- tetragonal Ga2CdSiAs4 (No. 121): MACE-MPA-0 (machine-learned potential) bulk modulus B 63 GPa
- tetragonal CuCs5O2Te (No. 123): GGA-PBEsol bulk modulus B 20 GPa
- half-Heusler RuZrTe: GW (G0W0@PBEsol) calculated minimum vertical band gap 1.379 eV
- orthorhombic PdFrS2 (No. 63): PET-MAD-S 1.6 (machine-learned potential) (remark: doubtful: it relaxed to a cell whose proportions differ from the given one's by over 8%; without LO-TO splitting) highest optical phonon frequency at Γ 329 cm^-1
- rhombohedral Hf3Ge3N8 (No. 166), +3% biaxial strain in the (11-20) plane: HSE calculated minimum vertical band gap 2.413 eV
- Zr2Sn (I4/mmm): r²SCAN lowest q = 0 optical phonon frequency ν_opt (minus sign if imaginary) 153.1 cm^-1, ρph(300 K) in the ab plane 58.79 μΩ cm, ρc (phonon-limited, 300 K) 30.69 μΩ cm, λ 0.221, mean free path of electrons at 300 K 9.176 nm
- In6P4SbAs (Cm): GGA-PBEsol V/N 27.3 Å3/atom
- orthorhombic Mo4TiNb (No. 35): r2SCAN+D3(BJ)-ATM+SOC V/N 15.9 Å3/atom
- cubic Fe3Ge (No. 221), +1.6% biaxial strain in the (001) plane, other dimensions held: LDA+SOC calculated band gap 0.00 eV
- trigonal IrNaS2 (No. 164): HISS bulk modulus B 85 GPa
- trigonal In3AlO4F4 (No. 156): HSE average electron effective mass 0.35 m_e
- monoclinic PtSrBaO3 (No. 12): r²SCAN E_f -2.23 eV per atom
- cubic ZnO (No. 216), +1.12% shear strain between [001] and [110]: r²SCAN mean κ_lat (T = 300 K) 51.56 W/(m·K), lattice thermal conductivity (κxx + κyy + κzz)/3 at 300 K with one isotope per element 57.77 W/(m·K); vs experiment: unstrained ZnO (P63mc): thermal conductivity = 0.6 W/(cm K), or 60 W/(m K)
- BaMoN2 (P4/nmm): GGA-PBEsol E_f -0.62 eV per atom
- monoclinic Te2PtS6 (No. 12): PET-OMat-S+D3(BJ) (machine-learned potential) E_f -0.17 eV per atom
- tetragonal Ga2Te5 (No. 87): GGA-PBEsol C33 66.68 GPa, C44 17.65 GPa, VRH Poisson's ratio 0.164, polycrystalline P-wave velocity 2.839 km s⁻¹, transverse wave speed cT in a polycrystalline solid 1.800 km s⁻¹, Debye temperature ΘD from the average sound velocity 189.4 K
- hexagonal Ga3Cu2La (No. 191): HISS (remark: without LO-TO splitting) highest optical phonon frequency at Γ 245 cm^-1
- La2NiGaC (P4/mmm): HSE lowest q = 0 optical phonon frequency ν_opt (minus sign if imaginary) 45.47 cm^-1
- orthorhombic AgHS (No. 39), +1.5% biaxial strain in the (100) plane: PET-OMat-S+D3(BJ) (machine-learned potential) (remark: without LO-TO splitting) highest optical phonon frequency at Γ 2385 cm^-1
- hexagonal MgY5 (No. 187), on the lattice of Ca5Mg: HSEsol+SOC calculated band gap 0.00 eV
- Ba2CoAuN (P4/mmm), at 1.5 GPa: r²SCAN electronic DOS in a window of about ±0.2 eV centered on the Fermi energy 0.434 states/eV per atom
- ZrAl2Ga (P4/mmm), on the lattice of ZrZn2Ga: r²SCAN resistivity ρ at 300 K 12.5 μΩ cm
- wurtzite BN, -0.5% biaxial strain in the (11-20) plane: HSE06+BSE ground-state direct-exciton binding energy 0.588 eV, energy of the lowest optically active exciton 9.485 eV, BSE refractive index at 589 nm 2.191; vs experiment: unstrained BN (cubic (zincblende), F-43m): refractive index = 2.117 (at 589 nm, 300 K); unstrained BN (hBN, P63/mmc): exciton binding energy = 149 meV, or 0.149 eV (single crystal, optical absorption and cathodoluminescence)
- tetragonal AlPt6Ta (No. 123): MACE-MPA-0 (machine-learned potential) Hill shear modulus 93.64 GPa, Young's modulus (Voigt–Reuss–Hill average) 250.4 GPa, C11 365.2 GPa, C12 204.4 GPa, C13 204.9 GPa, C33 348.7 GPa